detailed balance with unit sticking on RPBE//rev-vdW-DF2 gives NH3/Ru(10-11) (remark: the same calculation in rev-vdW-DF2 missed its lab check on binding energies) a log₁₀ of the desorption rate coefficient in s⁻¹ at 200 °C of 8.3, a log₁₀ of the desorption rate coefficient in s⁻¹ at 300 °C of 9.4 and a log₁₀ of the desorption rate coefficient in s⁻¹ at 400 °C of 10.2.

detailed balance with unit sticking on r2SCAN+rVV10//rev-vdW-DF2 gives SiFI3 on (110)-oriented tetragonal MoSi2 with a mixed Mo/Si terminating layer (remark: the same calculation in rev-vdW-DF2 missed its lab check on binding energies) a log₁₀ of the desorption rate coefficient in s⁻¹ at 200 °C of -14.0, a log₁₀ of the desorption rate coefficient in s⁻¹ at 300 °C of -8.6 and a log₁₀ of the desorption rate coefficient in s⁻¹ at 400 °C of -4.8.

detailed balance with unit sticking on optB88-vdW//rev-vdW-DF2 predicts that adsorbed MoF5 on Si-terminated Mo3Si(110) (remark: the same calculation in rev-vdW-DF2 missed its lab check on binding energies; some starts fell apart, so it may be short-lived) has a log₁₀ of the desorption rate coefficient in s⁻¹ at 200 °C of -11.0, a log₁₀ of the desorption rate coefficient in s⁻¹ at 300 °C of -5.7 and a log₁₀ of the desorption rate coefficient in s⁻¹ at 400 °C of -2.1.

detailed balance with unit sticking on rev-vdW-DF2 predicts that cyclopentadiene adsorbed on Rh(111) (remark: this method missed its lab check on binding energies) has a log₁₀ of the desorption rate coefficient in s⁻¹ at 200 °C of -6.0, a log₁₀ of the desorption rate coefficient in s⁻¹ at 300 °C of -1.8 and a log₁₀ of the desorption rate coefficient in s⁻¹ at 400 °C of 1.1.

detailed balance with unit sticking on RPBE//rev-vdW-DF2 predicts that adsorbed SiI3OC(CH3)(CHC(CH3)(O)) on PtSi(011) (Si termination, lattice parameters b < a < c) (remark: the same calculation in rev-vdW-DF2 missed its lab check on binding energies; a lower, chelated state may have been missed) has a log₁₀ of the desorption rate coefficient in s⁻¹ at 200 °C of 10.9, a log₁₀ of the desorption rate coefficient in s⁻¹ at 300 °C of 12.5 and a log₁₀ of the desorption rate coefficient in s⁻¹ at 400 °C of 13.5.

detailed balance with unit sticking on rev-vdW-DF2 gives MoO2Cl2/Mo(321) (remark: this method missed its lab check on binding energies; some starts fell apart, so it may be short-lived) a log₁₀ of the desorption rate coefficient in s⁻¹ at 200 °C of -46.7, a log₁₀ of the desorption rate coefficient in s⁻¹ at 300 °C of -35.4 and a log₁₀ of the desorption rate coefficient in s⁻¹ at 400 °C of -27.5.

detailed balance with unit sticking on RPBE//rev-vdW-DF2 gives CO on Si-terminated tetragonal WSi2(112) (remark: the same calculation in rev-vdW-DF2 missed its lab check on binding energies) a log₁₀ of the desorption rate coefficient in s⁻¹ at 200 °C of 12.5, a log₁₀ of the desorption rate coefficient in s⁻¹ at 300 °C of 13.1 and a log₁₀ of the desorption rate coefficient in s⁻¹ at 400 °C of 13.4.

detailed balance with unit sticking on r2SCAN+rVV10//rev-vdW-DF2 gives c-[CH(SiH3)CHCHCHCH] adsorbed on CoSi2(111) with Si termination (remark: the same calculation in rev-vdW-DF2 missed its lab check on binding energies) a log₁₀ of the desorption rate coefficient in s⁻¹ at 200 °C of 8.6, a log₁₀ of the desorption rate coefficient in s⁻¹ at 300 °C of 10.2 and a log₁₀ of the desorption rate coefficient in s⁻¹ at 400 °C of 11.3.